Task: estimate the r²SCAN+rVV10//rev-vdW-DF2 result for the reaction SiH2I2* → SiHI2* + H* on Si-terminated C54-TiSi2(111) precovered with 10.3 CH3 per nm² (1.36 nm² cell) (remark: the same calculation in rev-vdW-DF2 missed its lab check on clean surfaces' barriers; the layer has a lower arrangement that the search missed; the surface itself rearranges; counts from the reactant's rearranged layer; may include a further rebuilding of the surface; the barrier may be too low, as DFT didn't follow the whole path).
Answer: transition-state level on the energy profile, with the gas-phase reactant as zero 1.03 eV

Task: estimate the RPBE//rev-vdW-DF2 result for the reaction Ni(dmap)2* → Ni(CH3N(CH3)CHCH(CH3)O)(dmap)* + H* on Ni/Si-terminated NiSi(111) precovered with 2.6 N(CH3)2 per nm² (1.54 nm² cell, dmap: 1-dimethylamino-2-propoxide) (remark: the layer rearranges into a higher form than its reference, and a lower one may exist; any barrier to entering the layer is left out).
Answer: transition-state level on the energy profile, with the gas-phase reactant as zero 2.93 eV

Task: estimate the rev-vdW-DF2 result for the reaction N2H4* → NH2NH* + H* on Ru(10-15) precovered with 1.2 chd per nm² (1.69 nm² cell, chd: 1,3-cyclohexadiene) (remark: this method missed its lab check on clean surfaces' barriers; any barrier to entering the layer is left out).
Answer: transition-state level on the energy profile, with the gas-phase reactant as zero -0.96 eV

Q: What does rev-vdW-DF2 give for the reaction Ir(MeCp)(cod)* → Ir(cyclo[CCH2CH2CHCHCH2CH2CH])(MeCp)* + H* on Ir(211) precovered with 7.7 NH per nm² (1.82 nm² cell, cod: 1,5-cyclooctadiene) (remark: this method missed its lab check on clean surfaces' barriers; any barrier to entering the layer is left out; DFT didn't follow the whole path)?
A: The transition-state level on the energy profile, with the gas-phase reactant as zero is -0.13 eV.

Q: What does optB88-vdW//rev-vdW-DF2 give for the reaction TiCpCl3* → TiCpCl2* + Cl* on Al-terminated γ-TiAl(110) precovered with 7.3 CH3 per nm² (supercell area of 1.37 nm²) (remark: the same calculation in rev-vdW-DF2 missed its lab check on clean surfaces' barriers; the surface itself rearranges; counts from the reactant's rearranged layer; any barrier to entering the layer is left out)?
A: The transition-state level on the energy profile, with the gas-phase reactant as zero is 0.02 eV.

Q: What does rev-vdW-DF2 give for on Rh(100), the step SiH3OC(CH3)(CHC(CH3)(O))(a) → acac(a) + SiH3(a) (acac: acetylacetonate) (remark: this method missed its lab check; it probably has a faster way to split; only an estimate, as no saddle converged; a reactant or product has no intact minimum)?
A: The transition-state level on the energy profile, with the gas-phase reactant as zero is -1.02 eV.

Q: What does rev-vdW-DF2 give for the reaction MoH2Cp2* → MoH2(cyclo[CCHCHCHCH])(Cp)* + H* on Mo(110) (remark: this method missed its lab check; it probably has a faster way to split)?
A: The transition-state level on the energy profile, with the gas-phase reactant as zero is -3.67 eV.

Task: estimate the r²SCAN+rVV10//rev-vdW-DF2 result for HCl* → Cl* + H* on Si-terminated PtSi(011) (b < a < c setting) with 7.6 Pt/nm² preadsorbed (supercell area of 1.58 nm²) (remark: the same calculation in rev-vdW-DF2 missed its lab check on clean surfaces' barriers; the layer has a lower arrangement that the search missed; the saddle has no imaginary mode on a rigid slab).
Answer: transition-state level on the energy profile, with the gas-phase reactant as zero -0.32 eV

Q: What does r²SCAN+rVV10//rev-vdW-DF2 give for H elimination from adsorbed CH3CHCH2 to adsorbed CH2CHCH2 on Si-terminated IrSi(011) (lattice axes b < a < c) carrying 15.3 preadsorbed Si/nm² (supercell area of 1.57 nm²) (remark: the same calculation in rev-vdW-DF2 missed its lab check on clean surfaces' barriers; the barrier may be too high, as the path starts above the reactants' lowest state; the layer is metastable)?
A: The transition-state level on the energy profile, with the gas-phase reactant as zero is -0.23 eV and the coverage-induced shift of the transition-state energy from its clean-surface value, both relative to the gas phase is 0.44 eV.

Task: estimate the r²SCAN+rVV10//rev-vdW-DF2 result for the HI(a) → H(a) + I(a) step on a tetragonal WSi2(112) slab with Si termination and a pre-existing Cl adlayer of 4.8 atoms per nm² (supercell area of 1.24 nm²) (remark: the same calculation in rev-vdW-DF2 missed its lab check on clean surfaces' barriers; any barrier to entering the layer is left out).
Answer: transition-state level on the energy profile, with the gas-phase reactant as zero 0.19 eV

Q: What does optB88-vdW//rev-vdW-DF2 give for the reaction Co(tmeda)Cl2* → Co(CH3N(CH3)CH2CHN(CH3)CH3)Cl2* + H* on Co(0001) (tmeda: tetramethylethylenediamine) (remark: the same calculation in rev-vdW-DF2 missed its lab check; the barrier may be far too high, as the path may not begin at the reactant's lowest pose; it probably has a faster way to split; further bonds break past the saddle)?
A: The transition-state level on the energy profile, with the gas-phase reactant as zero is -0.34 eV.

Q: What does RPBE//rev-vdW-DF2 give for the reaction Ni(CH2CHCH2)(Cp)* → Ni(CH2CHCH2)* + (Cp)* on Ni-terminated δ-Ni2Si(100) (axes b < a < c) precovered with 3.8 Cl per nm² (supercell area of 1.05 nm²) (remark: the layer rearranges into a higher form than its reference, and a lower one may exist; close to its periodic image, so may depend on the cell's size; DFT didn't follow the whole path)?
A: The transition-state level on the energy profile, with the gas-phase reactant as zero is 0.58 eV and the coverage-induced shift of the transition-state energy from its clean-surface value, both relative to the gas phase is 1.68 eV.

Q: What does optB88-vdW//rev-vdW-DF2 give for the reaction Ru(CO)4* → Ru(CO)3* + CO* on Al-terminated RuAl(100) whose surface already holds 7.4 CO per nm² (supercell area of 1.07 nm²) (remark: the same calculation in rev-vdW-DF2 missed its lab check on clean surfaces' barriers)?
A: The transition-state level on the energy profile, with the gas-phase reactant as zero is -2.40 eV and the coverage-induced shift of the transition-state energy from its clean-surface value, both relative to the gas phase is 0.68 eV.

Task: estimate the optB88-vdW//rev-vdW-DF2 result for the reaction Co(tmeda)Cl2* → Co(CH3N(CH2)CH2CH2N(CH3)CH3)Cl2* + H* on Si-terminated CoSi2(111) precovered with 8.1 Cl per nm² (1.49 nm² cell, tmeda: tetramethylethylenediamine) (remark: the same calculation in rev-vdW-DF2 missed its lab check on clean surfaces' barriers; the barrier may be far too high, as the path may not begin at the reactant's lowest pose; the surface itself rearranges).
Answer: transition-state level on the energy profile, with the gas-phase reactant as zero 1.32 eV

Task: estimate the rev-vdW-DF2 result for the (hexafluoroacetylacetonato)(1,5-cyclooctadiene) Cu H-loss step Cu(hfac)(cod)* → Cu(cyclo[CCH2CH2CHCHCH2CH2CH])(hfac)* + H* on Al-terminated θ-CuAl2(001) precovered with 3.8 CH3 per nm² (1.83 nm² cell, cod: 1,5-cyclooctadiene, hfac: hexafluoroacetylacetonate) (remark: this method missed its lab check on clean surfaces' barriers; the surface itself rearranges; the search may have missed a lower arrangement of the layer; the barrier may be too low, as DFT didn't follow the whole path).
Answer: transition-state level on the energy profile, with the gas-phase reactant as zero -2.03 eV

Task: estimate the RPBE//rev-vdW-DF2 result for the dissociation of SiH3N(CH3)2* into SiH2N(CH3)2* and H* on the Si-terminated NbSi2(10-12) surface precovered with 13.7 Si atoms/nm² (supercell area of 1.53 nm²) (remark: the layer has a lower arrangement that the search missed; the barrier may be too high, as the path starts above the reactants' lowest state).
Answer: transition-state level on the energy profile, with the gas-phase reactant as zero 0.78 eV

Task: estimate the RPBE//rev-vdW-DF2 result for the reaction CoCp2* → Co(cyclo[CCHCHCHCH])(Cp)* + H* on Co/Si-terminated CoSi(100) precovered with 2.6 N(CH3)2 per nm² (supercell area of 1.56 nm²) (remark: any barrier to entering the layer is left out).
Answer: transition-state level on the energy profile, with the gas-phase reactant as zero 1.15 eV

Task: estimate the optB88-vdW//rev-vdW-DF2 result for the reaction Mo(N(CH3)2)4* → Mo(CH3NCH2)(N(CH3)2)3* + H* on Si-terminated tetragonal MoSi2(112) (remark: the same calculation in rev-vdW-DF2 missed its lab check).
Answer: transition-state level on the energy profile, with the gas-phase reactant as zero -1.99 eV

Q: What does r²SCAN+rVV10//rev-vdW-DF2 give for dissociation of adsorbed SiH2I2 into SiH2I* and I* on Si-terminated TaSi2(10-12) bearing 3.9 N(CH3)2 per nm² (supercell area of 1.53 nm²) (remark: the same calculation in rev-vdW-DF2 missed its lab check on clean surfaces' barriers; the layer rearranges into a higher form than its reference, and a lower one may exist; any barrier to entering the layer is left out; only an estimate, as no saddle converged)?
A: The transition-state level on the energy profile, with the gas-phase reactant as zero is 0.35 eV.